| Formula | Space group | System | Theory | Remark | Result |
|---|---|---|---|---|---|
| Al2O3 | R-3c | corundum-type structure, in biaxial tension in (11-20), equal strains in the plane, free along its normal | r2SCAN | past the first instability in r2SCAN | normal stress σ along the in-plane [1-100] direction at the highest point of the stress-strain curve (σ > 0 in tension) 25.1 GPa; normal stress along the in-plane direction transverse to [1-100] at the highest stress (tensile positive, compressive negative) 42.2 GPa; shortest interatomic distance d(Al–O) at the highest stress for pairs that were neighbours before straining 1.84 Å; maximum Al–O bond length at peak stress (bonds as defined in the unstrained crystal) 2.36 Å |
| LiNbO3 | R3c, rhombohedral | LiNbO3-type crystal, 1D strain normal to (10-10), transverse cell dimensions held constant | r2SCAN | - | normal stress σ along the in-plane [-12-10] direction at the highest point of the stress-strain curve (σ > 0 in tension) 3.05 GPa; normal stress along the in-plane direction transverse to [-12-10] at the highest stress (tensile positive, compressive negative) 2.95 GPa |
| Ru | P6_3/mmc, hexagonal | uniaxial strain εzz, z ⊥ (10-10), εxx = εyy = εxy = 0 | r2SCAN | past the first instability in r2SCAN | normal stress σ along the in-plane [-12-10] direction at the highest point of the stress-strain curve (σ > 0 in tension) 18.9 GPa; normal stress along the in-plane direction transverse to [-12-10] at the highest stress (tensile positive, compressive negative) 25.7 GPa; minimum Ru–Ru distance at maximum stress among atoms that are neighbors in the unstrained crystal 2.68 Å; maximum Ru-Ru distance at maximum stress among pairs that are neighbors at zero strain 3.11 Å |
| TaN | P-6m2, hexagonal | isostructural with WC, stretched biaxially to equal strains in the (11-20) plane, thickness free to change | r2SCAN | - | normal stress σ along the in-plane [0001] direction at the highest point of the stress-strain curve (σ > 0 in tension) 63.5 GPa; normal stress along the in-plane direction transverse to [0001] at the highest stress (tensile positive, compressive negative) 43.7 GPa; shortest interatomic distance d(Ta–N) at the highest stress for pairs that were neighbours before straining 2.28 Å; maximum Ta–N bond length at peak stress (bonds as defined in the unstrained crystal) 2.63 Å |
| Al | Fm-3m, cubic | uniaxial strain εzz, z ⊥ (100), εxx = εyy = εxy = 0 | r2SCAN | past the first instability in r2SCAN | normal stress σ along the in-plane [010] direction at the highest point of the stress-strain curve (σ > 0 in tension) 7.18 GPa; normal stress along the in-plane direction transverse to [010] at the highest stress (tensile positive, compressive negative) 7.18 GPa; minimum Al–Al distance at maximum stress among atoms that are neighbors in the unstrained crystal 2.82 Å; maximum Al-Al distance at maximum stress among pairs that are neighbors at zero strain 3.27 Å |
| GaN | P6_3mc, hexagonal | wurtzite phase, (0001) biaxial tension, equal in-plane strains, zero stress normal to the plane | r2SCAN | - | normal stress σ along the in-plane [2-1-10] direction at the highest point of the stress-strain curve (σ > 0 in tension) 32.8 GPa; normal stress along the in-plane direction transverse to [2-1-10] at the highest stress (tensile positive, compressive negative) 32.8 GPa; shortest interatomic distance d(Ga–N) at the highest stress for pairs that were neighbours before straining 1.95 Å; maximum Ga–N bond length at peak stress (bonds as defined in the unstrained crystal) 2.14 Å |
| NiAl | Pm-3m | in uniaxial strain normal to (111), lateral lattice held | r2SCAN | past the first instability in r2SCAN | normal stress σ along the in-plane [1-10] direction at the highest point of the stress-strain curve (σ > 0 in tension) 14.9 GPa; normal stress along the in-plane direction transverse to [1-10] at the highest stress (tensile positive, compressive negative) 14.9 GPa; shortest interatomic distance d(Ni–Al) at the highest stress for pairs that were neighbours before straining 2.56 Å; maximum Ni–Al bond length at peak stress (bonds as defined in the unstrained crystal) 3.15 Å; minimum Ni–Ni distance at maximum stress among atoms that are neighbors in the unstrained crystal 3.14 Å; maximum Ni-Ni distance at maximum stress among pairs that are neighbors at zero strain 3.14 Å |
| W | Im-3m, cubic | uniaxial strain εzz, z ⊥ (110), εxx = εyy = εxy = 0 | r2SCAN | past the first instability in r2SCAN | normal stress σ along the in-plane [001] direction at the highest point of the stress-strain curve (σ > 0 in tension) 26.0 GPa; normal stress along the in-plane direction transverse to [001] at the highest stress (tensile positive, compressive negative) 27.0 GPa; minimum W–W distance at maximum stress among atoms that are neighbors in the unstrained crystal 2.74 Å; maximum W-W distance at maximum stress among pairs that are neighbors at zero strain 3.62 Å |
| LiTaO3 | R3c | LiNbO3-type structure, in uniaxial strain normal to (10-10), lateral lattice held | r2SCAN | - | normal stress σ along the in-plane [-12-10] direction at the highest point of the stress-strain curve (σ > 0 in tension) 2.32 GPa; normal stress along the in-plane direction transverse to [-12-10] at the highest stress (tensile positive, compressive negative) 3.75 GPa; shortest interatomic distance d(Li–O) at the highest stress for pairs that were neighbours before straining 2.08 Å; maximum Li–O bond length at peak stress (bonds as defined in the unstrained crystal) 2.46 Å; shortest interatomic distance d(Ta–O) at the highest stress for pairs that were neighbours before straining 1.86 Å; maximum Ta–O bond length at peak stress (bonds as defined in the unstrained crystal) 2.31 Å |
| Mo | Im-3m, cubic | isotropic in-plane tensile strain, (110) orientation, out-of-plane lattice spacing optimized | r2SCAN | - | normal stress σ along the in-plane [001] direction at the highest point of the stress-strain curve (σ > 0 in tension) 23.9 GPa; normal stress along the in-plane direction transverse to [001] at the highest stress (tensile positive, compressive negative) 22.5 GPa; minimum Mo–Mo distance at maximum stress among atoms that are neighbors in the unstrained crystal 2.66 Å; maximum Mo-Mo distance at maximum stress among pairs that are neighbors at zero strain 3.45 Å |